Simulation summary

With r2SCAN+rVV10, we obtain for pyrite-type ruthenium disulfide a net magnetization of 0.00 μ_B/atom.

Calculations on the (011) face of Cr₂VC₂ (space group Cmcm, #63) with r2SCAN meta-GGA yield a work function of 3.96 eV.

Calculations on W₂CuLuO₈ (space group P2/c, #13) with r2SCAN meta-GGA yield a calculated energy band gap of 1.11 eV.

Calculations on In3Al8BiP12 (space group P1) with r2SCAN meta-GGA yield a D_calc of 3.51 g/cm3, an E_compound − E_competing phases of 60 meV atom⁻¹ and an energy of cohesion of 3.82 eV/atom.

With r2SCAN meta-GGA, we obtain for Rh₁₅Te₁₆ (space group P2/m, #10) a D_calc of 9.35 g/cm3, an E_compound − E_competing phases of 42 meV atom⁻¹, an energy of cohesion of 4.17 eV/atom and an electronic density of states at the Fermi level N(EF) of 0.56 per eV per atom.

With r2SCAN+rVV10, we obtain for W₇PtSe₁₆ (space group P1, #1) a net magnetization of 0.00 μ_B/atom.

Calculations on LuSb15Br48 (space group Cm) with HSE06+D3 yield a net magnetization of 0.00 μ_B/atom.

Calculations on the (101) face of SnAg₃Te₄ (space group I4̄2m, #121) with r2SCAN+rVV10 (remark: perhaps lowered by a distortion) yield a specific surface energy of 0.37 J/m^2.

With r2SCAN meta-GGA, we obtain for CdRh₂Ge (space group P4/mmm, #123) a modulus of elasticity in shear of 64 GPa and a Young modulus of 172 GPa.

Calculations on the (110) surface of Sc2TiPt3 (space group Immm) with r2SCAN meta-GGA yield a work function of 3.80 eV.

With r2SCAN meta-GGA, we obtain for Co₂Y₃Ge₄ (space group C2/m, #12) a bulk modulus B0 of 97 GPa.

Calculations on the (001) surface of Ti3Sn (space group Cmcm) (slab: large) with RPBE yield a H adsorption energy (RPBE) of -1.13 eV.